Calculated properties

Q: What does r2SCAN+rVV10 give for the etch step (*O)2Si(OH)2 + HF(g) → (*O)SiF(OH)2 + *OH (HF breaking the Si-O back bond, with a neighbouring group of the surface as the proton's relay) on amorphous SiO2 with 4.1 OH per nm² (at a site where one Si atom starts bonded to O at 1.60, O at 1.63, O at 1.64, O at 1.64 Å, 1.45 nm² cell) (remark: one patch of a glass that a learned potential made; one site of one small amorphous model; the surface is metastable, as it has a lower form)?
A: The length of the newly formed Si-F bond in the product is 1.59 angstrom, the length of the new O-H bond in the product (shorter of two) is 0.96 Å and the length of the new O-H bond in the product (longer of two) is 0.97 Å.

Task: estimate the r2SCAN+rVV10//PBE0-D3(BJ) result for the gas-phase reaction Hf2I8 → 2 HfI4 (remark: not checked against measurements).
Answer: ΔH_298 of dissociation 17.9 kJ/mol

Q: What does r2SCAN+rVV10 give for a surface Si atom (bonded to 4 Ni and Si, and to Ti of the adsorbate; 0.2 Å above the adsorbate-free surface's top heavy atom) beside intact adsorbed TiCl4 on bare NiSi(010), in the setting Pnma, whose b is the shortest axis (coverage 0.89 per nm²) (remark: the thin slab distorts; the surface is metastable, as it has a lower form; may be in another magnetic state; at best metastable, as a reacted form is lower)?
A: The minimum Si–Ni bond length is 2.28 angstrom, the d_max(Si–Ni) is 2.49 angstrom, the bond distance R(Si–Si) is 2.48 angstrom and the Si–Ti bond length to the adsorbate is 2.58 angstrom.

Q: What does HSE give for the N-Zn pair (N(O)–Zn(Ga)) in InGaZnO₄ (P2/m, No. 10) (Ga and Zn ordered in rows, charge +3, spin 1/2, on the O site with 1 Ga and 3 In at a mean 2.15 Å, about C1 symmetry, nucleus: N with 2 O at 1.34 to 1.35 Å and 1 In at 2.28 Å, part of the defect and with the most spin)?
A: The ¹⁴N A-tensor eigenvalue of smallest magnitude is 3.12 MHz, the ¹⁴N A-tensor eigenvalue of intermediate magnitude is 4.53 MHz, the ¹⁴N hyperfine A-tensor eigenvalue with the largest absolute value is 119 MHz and the core spin-polarisation contribution to the ¹⁴N Fermi contact term is -37.9 MHz.

Q: What does r²SCAN give for a Ga atom (bonded to 5 O; 3.48 Å from the defect) at an O vacancy holding two H (charge +2; as one H on metal and a hydroxyl; the missing O was bonded to 3 Ga; nearest metals Ga at 1.8 Å, Ga at 1.9 Å, Ga at 2.4 Å, Ga at 3.1 Å and Ga at 3.5 Å) in amorphous Ga2O3 (remark: such values missed their lab check; a learned potential made the glass)?
A: The ⁷¹Ga quadrupolar coupling constant C_Q is -16.6 MHz and the EFG tensor asymmetry is 0.20.

Task: estimate the PBE0-D3(BJ)//ωB97X-D3(BJ) result for O⁻ formation from gaseous WO₂(OH)₂ by electron-induced ion-pair dissociation, leaving WO(OH)₂⁺ (remark: not checked against measurements).
Answer: thermochemical reaction threshold ΔE(0 K) 13.40 eV

Task: estimate the RPBE//rev-vdW-DF2 result for AlClF(a) → AlF(a) + Cl(a) on the Al-terminated (100) face of RuAl (remark: this method puts whole depositions too far uphill).
Answer: reaction energy relative to isolated adsorbed species, without coadsorbate interactions 0.12 eV

Task: estimate the dielectric-dependent range-separated hybrid r2SCAN result for substrate-free 1L-GaTe with one adsorbed Au atom (remark: the same atoms are lower as another defect; such values missed their lab check).
Answer: ε(+/0) − Ev 1.16 eV, Ec − ε(+/0) 1.67 eV, (+1/0) charge transition level relative to the vacuum level -4.92 eV, ε(0/-) − Ev 2.32 eV, Ec − ε(0/-) 0.52 eV and (0/-1) charge transition level relative to the vacuum level -3.77 eV

Task: estimate the PBE0-D3(BJ)//ωB97X-D3(BJ) result for ion-pair dissociation of gaseous RhO into Rh⁺ and O⁻ by electron impact (remark: not checked against measurements; an atom's spin-orbit lowering may be too small).
Answer: thermochemical reaction threshold ΔE(0 K) 10.12 eV

Task: estimate the ωB97M-V/C-PCM//B3LYP-D4 result for the aqueous cleavage of the Zn-O bond of Zn(OH)(H2O)2-OZn(OH)(H2O)2 (a cluster model of an oxide of In, Ga, Zn or Sn, such as IGZO or ITO) by H2SO4 (3 further explicit waters, etchant at 1 mol/L, its parts already together, an alternative to the lowest path found, a path on which the metal first binds the new group) (remark: this method missed its lab check; the metal has fewer neighbors than in many solids, so may react far more easily than its film; the metal may hold too few waters; ωB97M-V's barriers on metals are below measured ones; forms with a further bridge, which can be much lower, were left out).
Answer: Gibbs free energy barrier at 25 °C (largest rise from the reactants or any preceding minimum) 76.6 kJ/mol

Q: What does r2SCAN+rVV10 give for the reaction Ru(EtCp)2 → Ru(EtCp)* + EtCp* (Ru(EtCp)2 = bis(ethylcyclopentadienyl)ruthenium) at a full inhibitor layer of iodoethane (bound by EtI → C2H5* + I*; 2.7 per nm²), less one molecule per cell, on Cu (111), bare (1.48 nm² cell) (remark: not checked against measurements; the inhibitors move aside, over an unknown barrier)?
A: The reaction energy to the adsorbed products, relative to the separated reactants is -0.30 eV.

Task: estimate the r²SCAN result for an O atom (bonded to 4 In at 2.08 to 2.26 Å) in glassy In₂O₃ (defect-free, quenched sample 1) (remark: such values missed their lab check; a learned potential made the glass).
Answer: C_Q(¹⁷O) 2.02 MHz and EFG tensor asymmetry 0.19

Q: What does rev-vdW-DF2 on r2SCAN+rVV10 geometries give for Ta adatom on a free-standing 1T-HfS₂ monolayer with a nearest-neighbour S divacancy across the layer, one vacancy in the top and one in the bottom face (remark: not checked against measurements)?
A: The ΔE‡ for passage through the sheet, relative to the landing site is 1.55 eV.

Task: estimate the r2SCAN + T-matrix and Boltzmann transport result for Er on Sn's site in rutile SnO2 (P42/mnm) (charge -1, no free-carrier scattering, 1e20 defects/cm³, averaged over directions) (remark: this method missed its lab check on dopants that give free carriers).
Answer: κ_lat at 300 K with the defects modeled as pure mass disorder 43.9 W/mK

Task: estimate the r2SCAN+rVV10//rev-vdW-DF2 result for cyclo[CCCH2CH2CCCH2CH] adsorbed on Ir(211) (remark: the same calculation in rev-vdW-DF2 missed its lab check).
Answer: reaction energy of formation from gaseous CH₄ and gaseous H₂ 7.41 eV

Task: estimate the B2GP-PLYP-D3(BJ)//ωB97X-D3(BJ) result for the process e⁻ + GeH₃(NCO) → GeH₃⁻ + NCO (DEA, gas phase) (remark: not checked against measurements).
Answer: thermochemical reaction threshold ΔE(0 K) 2.79 eV

Task: estimate the r2SCAN+rVV10 result for fluorinated α-Al₂O₃(0001) with 10.2 F/nm² (in a rebuilt form of the surface, 1.37 nm² cell) (remark: the starting site has a lower form; the surface has many rebuilt forms, and lower ones may exist).
Answer: valence band maximum of the slab relative to vacuum -9.35 eV and slab EC relative to the vacuum level -3.22 eV

Q: What does r²SCAN give for the H–vacancy complex in W (Im-3m, No. 229) (remark: not checked against measurements; it has a very soft mode at the vacancy, so its vibrations are rough)?
A: The base-10 logarithm of the number of vacancies per host atom needed to bind half of the hydrogen atoms at 100 °C is -19.5, the base-10 logarithm of the number of vacancies per host atom needed to bind half of the hydrogen atoms at 400 °C is -11.3 and the base-10 logarithm of the number of vacancies per host atom needed to bind half of the hydrogen atoms at 800 °C is -7.5.

Task: estimate the RPBE + dilute-defect thermodynamics result for TaSi₂ (P6₂22, No. 180) (0.2 at.% excess Ta) (remark: the same calculation in r2SCAN missed its lab check on diffusion in compounds).
Answer: Ea,eff for V_Si-mediated diffusion along [001] at 300 °C (formation + migration) 1.69 eV, Arrhenius activation energy of Dc for the Ta antisite-vacancy pair at 300 °C, including defect formation and migration 1.58 eV and effective diffusion activation energy, interstitial Si, c direction, 300 °C, including formation and migration contributions 5.39 eV

Q: What does HSE06 on r2SCAN+rVV10 geometries give for O-deficient, La-doped monoclinic ZrO₂ (P21/c), 6.25% of cation sites holding La and 1.56% of O sites empty for charge neutrality (stress-free, one quasi-random Zr30La2O63 cell) (remark: not checked against measurements)?
A: The total energy difference with respect to the polar Pca2_1 polymorph is -33.6 meV per formula unit.

Q: What does optB88-vdW//rev-vdW-DF2 give for SiBr₄ adsorbed on the Si-terminated Mo₃Si(110) surface (remark: the same calculation in rev-vdW-DF2 missed its lab check)?
A: The energy of adsorption (negative = exothermic) is -0.73 eV and the ΔE_form with HBr, SiH₄ and H₂ gases as the energy reference is -3.81 eV.

Q: What does ωB97X-D3(BJ) give for gaseous GeCl(OH)⁺ (doublet, cation of: chloro(hydroxo)germanium)?
A: The harmonic vibrational wavenumber (mode 1 of 6, in increasing order) is 183 cm^-1, the harmonic vibrational wavenumber (mode 2 of 6, in increasing order) is 394 cm^-1, the harmonic vibrational wavenumber (mode 3 of 6, in increasing order) is 476 cm^-1, the harmonic vibrational wavenumber (mode 4 of 6, in increasing order) is 760 cm^-1, the harmonic vibrational wavenumber (mode 5 of 6, in increasing order) is 843 cm^-1 and the harmonic vibrational wavenumber (mode 6 of 6, in increasing order) is 3776 cm^-1.

Q: What does HISS give for oxygen vacancy (V_O) close to the interface between amorphous SiO₂ and amorphous InGaZnO₄ (model 2) (1.8 Å into the amorphous SiO2 from interface 1, total charge 0, reaction: Si-Si + H2O → Si-OH + H-Si) (remark: one path at one site in one model; the bonds that change differ from those named; may include a change elsewhere in the stack; not checked against measurements)?
A: The reaction energy, ΔE is -2.56 eV.

Q: What does r2SCAN+rVV10 give for monoclinic HfO₂ (P21/c) alloyed with Sn at 3.12% of the metal sites (stress-free, one quasi-random Hf31SnO64 cell)?
A: The Z*(Sn), mean is 4.54 e, the Z*(Hf), mean is 5.13 e and the Z*(O), mean is -2.56 e.